Ca3Mg2Cu2P4 in P-3m1 / MACE-MPA-0+D3(BJ) (machine-learned potential) / elastic constant C$_{44}$: 54.47 GPa / Voigt-Reuss-Hill Poisson ratio ν$_{VRH}$: 0.225 / polycrystalline longitudinal sound velocity: 6.572 km/s / polycrystalline transverse sound velocity: 3.915 km/s / elastic Debye temperature θ$_{D}$: 485.0 K
BaCoSn$_{3}$ in I4mm / SevenNet-l3i5 (machine-learned potential) / elastic constant C$_{44}$: 13.53 GPa / Voigt-Reuss-Hill Poisson ratio ν$_{VRH}$: 0.369 / polycrystalline longitudinal sound velocity: 3.398 km/s / polycrystalline transverse sound velocity: 1.547 km/s / elastic Debye temperature θ$_{D}$: 174.9 K
Ga$_{3}$Mn$_{2}$ in P$\bar{3}$m1 / PET-OMat-S (machine-learned potential) / elastic constant C$_{44}$: 43.07 GPa / Voigt-Reuss-Hill Poisson ratio ν$_{VRH}$: 0.264 / polycrystalline longitudinal sound velocity: 4.758 km/s / polycrystalline transverse sound velocity: 2.695 km/s / elastic Debye temperature θ$_{D}$: 357.5 K
ordered GaTe$_{0.5}$Se$_{0.5}$ in P$\bar{3}$m1 / PET-OMAD-S+D3(BJ) (machine-learned potential) / elastic constant C$_{44}$: 14.41 GPa / Voigt-Reuss-Hill Poisson ratio ν$_{VRH}$: 0.249
CdGaGd in P6$_{3}$/mmc / SevenNet-l3i5 (machine-learned potential) / elastic constant C$_{44}$: 28.85 GPa / Voigt-Reuss-Hill Poisson ratio ν$_{VRH}$: 0.306 / polycrystalline longitudinal sound velocity: 3.479 km/s / polycrystalline transverse sound velocity: 1.840 km/s / elastic Debye temperature θ$_{D}$: 215.1 K
CuLiRbSe$_{2}$ in I$\bar{4}$m2 / SevenNet-0 (machine-learned potential) / elastic constant C$_{44}$: 9.41 GPa / Voigt-Reuss-Hill Poisson ratio ν$_{VRH}$: 0.305 / polycrystalline longitudinal sound velocity: 2.759 km/s / polycrystalline transverse sound velocity: 1.461 km/s / elastic Debye temperature θ$_{D}$: 168.6 K
MnNbZn$_{6}$ in P4/mmm / SevenNet-l3i5 (machine-learned potential) / elastic constant C$_{44}$: 48.45 GPa / Voigt-Reuss-Hill Poisson ratio ν$_{VRH}$: 0.365 / polycrystalline longitudinal sound velocity: 4.398 km/s / polycrystalline transverse sound velocity: 2.028 km/s / elastic Debye temperature θ$_{D}$: 277.4 K
C$_{3}$NbTaW$_{2}$ in R3m / PET-OMat-S (machine-learned potential) / elastic constant C$_{44}$: 74.54 GPa / Voigt-Reuss-Hill Poisson ratio ν$_{VRH}$: 0.338 / polycrystalline longitudinal sound velocity: 5.622 km/s / polycrystalline transverse sound velocity: 2.784 km/s / elastic Debye temperature θ$_{D}$: 406.6 K
AgAsAu$_{2}$Te$_{4}$ in I$\bar{4}$2m / PET-MAD-S 1.6 (machine-learned potential) / elastic constant C$_{44}$: 10.22 GPa / Voigt-Reuss-Hill Poisson ratio ν$_{VRH}$: 0.417 / polycrystalline longitudinal sound velocity: 2.882 km/s / polycrystalline transverse sound velocity: 1.088 km/s / elastic Debye temperature θ$_{D}$: 116.7 K
CdLa2MnO6 in R-3 / DFT-r2SCAN / elastic constant C$_{44}$: 32.11 GPa / maximum site-projected spin moment: 2.647 μ_B / Voigt-Reuss-Hill Poisson ratio ν$_{VRH}$: 0.372 / polycrystalline longitudinal sound velocity: 5.457 km/s / polycrystalline transverse sound velocity: 2.460 km/s / elastic Debye temperature θ$_{D}$: 352.2 K
AgBi$_{3}$Cu$_{3}$ in I4mm / MACE-MPA-0 (machine-learned potential) / elastic constant C$_{44}$: 7.26 GPa / Voigt-Reuss-Hill Poisson ratio ν$_{VRH}$: 0.387 / polycrystalline longitudinal sound velocity: 2.431 km/s / polycrystalline transverse sound velocity: 1.045 km/s / elastic Debye temperature θ$_{D}$: 126.4 K
Ag$_{8}$Ni in I4/mmm / DFT-PBEsol / elastic constant C$_{44}$: 61.46 GPa / Voigt-Reuss-Hill Poisson ratio ν$_{VRH}$: 0.361 / polycrystalline longitudinal sound velocity: 4.079 km/s / polycrystalline transverse sound velocity: 1.902 km/s / elastic Debye temperature θ$_{D}$: 253.4 K
CoInO$_{6}$Sr in P$\bar{3}$1c / PET-OMat-S (machine-learned potential) / elastic constant C$_{44}$: 34.46 GPa / Voigt-Reuss-Hill Poisson ratio ν$_{VRH}$: 0.320 / polycrystalline longitudinal sound velocity: 5.005 km/s / polycrystalline transverse sound velocity: 2.575 km/s / elastic Debye temperature θ$_{D}$: 352.4 K
Co$_{3}$InSc$_{2}$ in P6$_{3}$/mmc / PET-OMat-S (machine-learned potential) (remark: doubtful: it relaxed to a cell whose proportions differ from the given one's by over 8%) / elastic constant C$_{44}$: 12.95 GPa / Voigt-Reuss-Hill Poisson ratio ν$_{VRH}$: 0.382 / polycrystalline longitudinal sound velocity: 4.739 km/s / polycrystalline transverse sound velocity: 2.068 km/s / elastic Debye temperature θ$_{D}$: 278.0 K
Au$_{2}$Pd$_{9}$W in I4/mmm / MACE-MPA-0 (machine-learned potential) / elastic constant C$_{44}$: 87.10 GPa / Voigt-Reuss-Hill Poisson ratio ν$_{VRH}$: 0.338 / polycrystalline longitudinal sound velocity: 4.300 km/s / polycrystalline transverse sound velocity: 2.128 km/s / elastic Debye temperature θ$_{D}$: 283.5 K
CuPd$_{2}$Sn in P4/mmm / PET-OMat-S (machine-learned potential) / elastic constant C$_{44}$: 58.01 GPa / Voigt-Reuss-Hill Poisson ratio ν$_{VRH}$: 0.348 / polycrystalline longitudinal sound velocity: 4.330 km/s / polycrystalline transverse sound velocity: 2.092 km/s / elastic Debye temperature θ$_{D}$: 279.1 K
chromium gallium carbide MAX phase in P6$_{3}$/mmc / SevenNet-0 (machine-learned potential) / elastic constant C$_{44}$: 42.68 GPa / Voigt-Reuss-Hill Poisson ratio ν$_{VRH}$: 0.372 / polycrystalline longitudinal sound velocity: 5.376 km/s / polycrystalline transverse sound velocity: 2.429 km/s / elastic Debye temperature θ$_{D}$: 364.6 K
B$_{5}$N$_{2}$PSb$_{2}$ in I$\bar{4}$m2 / PET-OMAD-S (machine-learned potential) / elastic constant C$_{44}$: 14.48 GPa / Voigt-Reuss-Hill Poisson ratio ν$_{VRH}$: 0.374 / Vickers hardness (empirical model): 7.270 GPa
Al$_{3}$MnNi$_{2}$ in P4/mmm / MACE-MPA-0 (machine-learned potential) / elastic constant C$_{44}$: 116.6 GPa / Voigt-Reuss-Hill Poisson ratio ν$_{VRH}$: 0.300 / polycrystalline longitudinal sound velocity: 6.091 km/s / polycrystalline transverse sound velocity: 3.256 km/s / elastic Debye temperature θ$_{D}$: 468.3 K
Li$_{2}$O$_{2}$Sr in I4$_{1}$/amd / MACE-MPA-0 (machine-learned potential) / elastic constant C$_{44}$: 36.96 GPa / Voigt-Reuss-Hill Poisson ratio ν$_{VRH}$: 0.252 / polycrystalline longitudinal sound velocity: 5.897 km/s / polycrystalline transverse sound velocity: 3.397 km/s / elastic Debye temperature θ$_{D}$: 464.9 K
IrNdSb in I4$_{1}$md / SevenNet-l3i5 (machine-learned potential) / elastic constant C$_{44}$: 5.17 GPa / Voigt-Reuss-Hill Poisson ratio ν$_{VRH}$: 0.439
Ru$_{7}$W$_{6}$ in R$\bar{3}$m / PET-OMat-S (machine-learned potential) / elastic constant C$_{44}$: 47.54 GPa / Voigt-Reuss-Hill Poisson ratio ν$_{VRH}$: 0.403 / polycrystalline longitudinal sound velocity: 4.862 km/s / polycrystalline transverse sound velocity: 1.964 km/s / elastic Debye temperature θ$_{D}$: 267.6 K
Li4RhO4 in I4/m / DFT-HSE06 / elastic constant C$_{44}$: 29.81 GPa / maximum site-projected spin moment: 1.659 μ_B / Voigt-Reuss-Hill Poisson ratio ν$_{VRH}$: 0.302 / polycrystalline longitudinal sound velocity: 5.684 km/s / polycrystalline transverse sound velocity: 3.029 km/s / elastic Debye temperature θ$_{D}$: 461.6 K
Al$_{2}$AsIn$_{4}$P$_{5}$ in P3m1 / SevenNet-0+D3(BJ) (machine-learned potential) / elastic constant C$_{44}$: 22.98 GPa / Voigt-Reuss-Hill Poisson ratio ν$_{VRH}$: 0.331 / Vickers hardness (empirical model): 4.004 GPa / polycrystalline longitudinal sound velocity: 4.958 km/s / polycrystalline transverse sound velocity: 2.491 km/s / elastic Debye temperature θ$_{D}$: 288.1 K
O$_{6}$RuSr$_{2}$Ti in Fm$\bar{3}$m / DFT-r2SCAN / elastic constant C$_{44}$: 94.73 GPa / maximum site-projected spin moment: 1.252 μ_B / Voigt-Reuss-Hill Poisson ratio ν$_{VRH}$: 0.269 / polycrystalline longitudinal sound velocity: 7.572 km/s / polycrystalline transverse sound velocity: 4.257 km/s / elastic Debye temperature θ$_{D}$: 615.9 K
RhTa$_{2}$V$_{3}$ in R$\bar{3}$m / SevenNet-0 (machine-learned potential) / elastic constant C$_{44}$: 35.26 GPa / Voigt-Reuss-Hill Poisson ratio ν$_{VRH}$: 0.411 / polycrystalline longitudinal sound velocity: 4.935 km/s / polycrystalline transverse sound velocity: 1.916 km/s / elastic Debye temperature θ$_{D}$: 260.3 K
Sr2AgO2Cl in R-3m / SevenNet-l3i5+D3(BJ) (machine-learned potential) / elastic constant C$_{44}$: 12.78 GPa / Voigt-Reuss-Hill Poisson ratio ν$_{VRH}$: 0.363 / polycrystalline longitudinal sound velocity: 4.245 km/s / polycrystalline transverse sound velocity: 1.970 km/s / elastic Debye temperature θ$_{D}$: 235.5 K
AgF$_{7}$In$_{2}$ in R$\bar{3}$m / SevenNet-0 (machine-learned potential) / elastic constant C$_{44}$: 18.94 GPa / Voigt-Reuss-Hill Poisson ratio ν$_{VRH}$: 0.400 / polycrystalline longitudinal sound velocity: 4.189 km/s / polycrystalline transverse sound velocity: 1.707 km/s / elastic Debye temperature θ$_{D}$: 238.7 K
SrAl2P2 in P63/mmc / PET-OMAD-S+D3(BJ) (machine-learned potential) / elastic constant C$_{44}$: 45.76 GPa / Voigt-Reuss-Hill Poisson ratio ν$_{VRH}$: 0.229 / polycrystalline longitudinal sound velocity: 6.491 km/s / polycrystalline transverse sound velocity: 3.846 km/s / elastic Debye temperature θ$_{D}$: 455.8 K
CuGa$_{4}$Ru$_{3}$ in R$\bar{3}$m / SevenNet-l3i5 (machine-learned potential) / elastic constant C$_{44}$: 27.51 GPa / Voigt-Reuss-Hill Poisson ratio ν$_{VRH}$: 0.422 / polycrystalline longitudinal sound velocity: 4.460 km/s / polycrystalline transverse sound velocity: 1.636 km/s / elastic Debye temperature θ$_{D}$: 229.9 K
CaORh in P4$_{2}$/mmc / SevenNet-l3i5 (machine-learned potential) / elastic constant C$_{44}$: 14.77 GPa / Voigt-Reuss-Hill Poisson ratio ν$_{VRH}$: 0.327 / polycrystalline longitudinal sound velocity: 4.417 km/s / polycrystalline transverse sound velocity: 2.241 km/s / elastic Debye temperature θ$_{D}$: 292.2 K
Ag$_{5}$Sc$_{4}$Zr in P4/mmm / PET-OMat-S (machine-learned potential) / elastic constant C$_{44}$: 43.08 GPa / Voigt-Reuss-Hill Poisson ratio ν$_{VRH}$: 0.367 / polycrystalline longitudinal sound velocity: 4.152 km/s / polycrystalline transverse sound velocity: 1.904 km/s / elastic Debye temperature θ$_{D}$: 234.1 K